With r2SCAN, we obtain for LaSbO4 (P21/c) an effective mass of electrons of 0.56 m₀.